Computed values

Task: estimate the r2SCAN+rVV10 result for the band of the symmetric Si-Cl stretch of Cl bonded to Si (mixed with the Si-Si stretch of Si bonded to C, two Cl and Si; one mode per cell) at the reacting site after the step Si-H* + Si(nPr)Cl3 → Si-Si(nPr)Cl2* + HCl on (2×1)-reconstructed Si(100) surface with each dimer atom capped by a single H (simulation cell of 1.2 nm²) (remark: not checked against measurements; this method's intensities are noisy on Si and Ge, and weak ones by twofold or more; the product may have lower forms).
Answer: infrared intensity (per cell, field normal to the surface) 13 km/mol

Q: What does PBEsol give for the band of the Hf-O stretch of OH bonded to Hf (one mode per cell) at the reacting site before the step Hf-O-H* + SiH3(NiPr2) → Hf-O-SiH3* + HNiPr2 (earlier: HfCl4 binds at O-H and loses Cl as HCl, then H2O replaces the grafted group's Cl with OH, releasing HCl (three times)) on (101) surface of α-cristobalite SiO2 with 4.9 Q³ silanols/nm² (simulation cell of 1.6 nm²) (remark: not checked against measurements; less sure, as it couples to atoms that were held; rough, from few k-points)?
A: The infrared intensity (per cell, summed over both in-plane directions) is 180 km/mol.

Q: What does r2SCAN+rVV10 give for the band of the rock of CH3 bonded to C (mixed with the rock of CH2 bonded to C and N; the 3rd highest in wavenumber of 3 such; one mode per cell) at the reacting site after the step O-H* + Hf(NEtMe)4 → O-Hf(NEtMe)3* + HNEtMe on OH/H-terminated Ge(100)-(2×1) (one of each per dimer, all OH on the same side of the dimer row) (simulation cell of 1.3 nm²) (remark: not checked against measurements; this method's intensities are noisy on Si and Ge, and weak ones by twofold or more; the product may have lower forms)?
A: The infrared intensity (per cell, field normal to the surface) is 0.1 km/mol.

Task: estimate the PBEsol result for the band of the scissor of NH2 bonded to Si (3 modes per cell) at the reacting site before the step N-H* + Hf(OMe)4 → N-Hf(OMe)3* + MeOH on (0001) face of beta-Si3N4 carrying 6.0 NH2 sites and 6.0 NH sites per nm² (simulation cell of 1.5 nm²) (remark: not checked against measurements; rough, from few k-points).
Answer: infrared intensity (per cell, summed over both in-plane directions) 27 km/mol